Computed values

r²SCAN predicts that tetragonal Al3PtNi2 in P4/mmm, No. 123 has a 450 nm reflectance of 48 %, a 550 nm reflectance of 39 %, a 633 nm reflectance of 38 % and a 650 nm reflectance of 41 %.